Simulation summary

SnV6O12 (R-3, No. 148) by HSE06 → largest magnitude of the magnetisation integrated over one V-centred atomic sphere 1.60 Bohr magnetons
MnTi2S6 (P-3m1) by r²SCAN+SOC → magneto-crystalline anisotropy energy density K_MCA -0.073 MJ/m³, E_MAE -0.077 meV per magnetic atom
HgCd2O3 (R-3m, No. 166), chlorine-for-oxygen substitution (Cl_O), 3b (0, 0, 0.5), μ_i set by the competing phases the host would decompose into by r²SCAN with HSE06 band edges (remark: further charges may be stable) → formation energy at the VBM for charge state +1 -0.23 eV, formation energy at the VBM for charge state 0 1.07 eV
LiMg2OsH7 (P6_3/mmc, No. 194) by r²SCAN → V_zz at the Os nucleus -0.23 ×10²¹ V/m², Os quadrupolar asymmetry parameter η_Q 0.00, magnitude of C_Q(Os) 4.78 MHz, Os NQR frequency ν_NQR (highest line) 2.39 MHz
Ba(AsF6)F (P-1), Pm on Ba's site, in the growth that favours it most by r²SCAN with HSE06 band edges → formation energy at the VBM for charge state +1 -2.20 eV, formation energy at the VBM for charge state 0 2.59 eV, formation energy at the VBM for charge state -1 6.19 eV
LaAuO3 (Pbcm, No. 57) by r²SCAN → magnitude of C_Q(Au) 265 MHz, Au NQR frequency ν_NQR (highest line) 132 MHz
BaCaAu4Bi2 (R-3m) by r²SCAN+rVV10 → Ba quadrupolar asymmetry parameter η_Q 0.00, magnitude of C_Q(Ba) 0.255 MHz, Ba NQR frequency ν_NQR (highest line) 0.127 MHz
KTlRhF6 (P312, No. 149) by r²SCAN shifted to the HSE06 gap → η_max of an ideal 0.5 μm thick solar cell (direct transitions only) 9.6 %
TbErAg2Se4 (Cmm2, No. 35), manganese-for-erbium substitution (Mn_Er), under the most favorable growth conditions for the defect by r²SCAN with HSE06 band edges (remark: further charges may be stable) → formation energy at the VBM for charge state -1 0.90 eV
AgCu4F8 (C2/m) by HSE06 → largest magnitude of the magnetisation integrated over one Cu-centred atomic sphere 0.70 Bohr magnetons
monoclinic zirconium dioxide, gallium-for-zirconium substitution next to a gallium-for-zirconium substitution (Ga_Zr–Ga_Zr) by r²SCAN → E_bind for Ga_Zr (q = -1) + Ga_Zr (q = -1) → (Ga_Zr–Ga_Zr) (q = -2) (positive = bound) 0.00 eV
rock-salt scandium mononitride, hafnium-for-scandium substitution (Hf_Sc), under the most favorable growth conditions for the defect by r²SCAN with HSE06 band edges (remark: further charges may be stable; Its formation energy is below zero at every Fermi level, so either the crystal takes up this defect in bulk, or a competing phase that would limit it isn't listed) → E_form (E_F at midgap) -0.85 eV
A15 triniobium tin by MS2 → a 5.277 Å [expt.: a = 5.289 Å (A15, stoichiometric composition)]
LaCuS2 (P2_1/c, No. 14) by GW (G0W0 from r²SCAN) → calculated bandgap energy 2.2 eV
FeRu (P4/mmm, No. 123) by r²SCAN+SOC → m_L(Fe) with spins along the c direction 0.064 Bohr magnetons, m_L(Ru) with spins along the c direction 0.020 Bohr magnetons, orbital magnetic moment of iron with spins along [1 −1 0] 0.060 Bohr magnetons, orbital magnetic moment of ruthenium with spins along [1 −1 0] 0.006 Bohr magnetons
KSn4(PO4)3 (R3c) by r²SCAN → one-dimensional rms displacement of K atoms at 0 K 0.059 Å, one-dimensional rms displacement of Sn atoms at 0 K 0.044 Å, one-dimensional rms displacement of P atoms at 0 K 0.045 Å, one-dimensional rms displacement of O atoms at 0 K 0.065 Å